| compound | space group | system | measured | theory | work function [eV] |
|---|---|---|---|---|---|
| (133)-oriented TiTaSi surface | Fddd | - | - | r2SCAN | 4.16 |
| V5B6 | Cmmm | (131) surface | - | r2SCAN | 4.67 |
| (100)-oriented Mn3Fe4 surface | I4/mmm | - | - | r2SCAN | 3.72 |
| (111)-oriented A15 Ti3Ir surface | - | - | - | PBEsol | 3.59 |
| (121)-oriented BaAg2In5 surface | Immm | - | - | r2SCAN | 3.76 |
| (30-31)-oriented Li2Pt surface | P6/mmm | - | - | r2SCAN | 2.93 |
| (310)-oriented RbCu2S3 surface | C2/m | - | - | r2SCAN | 4.12 |
| (101)-oriented TmCoGa3 surface | Pnma | - | - | r2SCAN | 4.03 |
| cubic LaTiO3 | Pm-3m | (110) surface | - | r2SCAN | 2.80 |
| (10-1)-oriented Y5V2O12 surface | P-1 | - | - | r2SCAN+U | 4.11 |
| FeCoSi | Pnma | (210) surface | - | r2SCAN | 4.68 |
| (010)-oriented ScHfSi2 surface | P2_1/m | - | - | r2SCAN | 3.67 |
| (105)-oriented ThCr2Si2-type ScCo2Si2 surface | - | no spin | - | r2SCAN | 4.19 |
| (110)-oriented Ce3OsSi surface | Fmmm | - | - | r2SCAN | 2.85 |
| (112)-oriented Sc2Pt surface | Pnma | - | - | r2SCAN | 3.52 |
| (221)-oriented L12 Mn3Sb surface | - | - | - | r2SCAN | 3.92 |
| cubic SrVO3 | Pm-3m | (211) surface | - | r2SCAN | 3.89 |
| (10-14)-oriented Sc4HfN4 surface | R-3m | - | - | r2SCAN | 2.72 |
| (11-20)-oriented Ti3NbAl2 surface | P-3m1 | - | - | r2SCAN | 4.38 |
| (131)-oriented LaAg2Bi2 surface | Cmcm | - | - | r2SCAN+rVV10 | 3.88 |
| (010)-oriented LaPdAu surface | Cmcm | - | - | r2SCAN | 4.42 |
| (110)-oriented Ti5Fe3 surface | P4/mmm | - | - | r2SCAN | 4.49 |
| (11-22)-oriented LaNi4Ga surface | P-6m2 | no spin | - | r2SCAN | 3.77 |
| (210)-oriented Ta2CoB2 surface | P4/mbm | - | - | r2SCAN | 4.75 |
| (10-12)-oriented La2GdO3 surface | P-3m1 | - | - | r2SCAN | 2.34 |
| Mn3Al2B2 | Cmmm | (131) surface | - | r2SCAN | 4.38 |
| (112)-oriented FeNi5P surface | P4/mmm | - | - | r2SCAN | 4.98 |
| (11-20)-oriented Sr3TlN surface | P6_3/mmc | - | - | r2SCAN+rVV10 | 2.76 |
| (001)-oriented YFe2Ga surface | Pmma | - | - | r2SCAN | 3.44 |
| (001)-oriented Ta4NiGa surface | P4/nbm | no spin | - | r2SCAN | 4.79 |
| (301)-oriented Hf2MoSi2 surface | P4/mbm | - | - | r2SCAN | 4.24 |
| ω-Zr | P6/mmm | (21-31) surface | Zr (phase not stated): work function 4.12 eV (Richardson value, thermionic emission) | r2SCAN | 3.35 |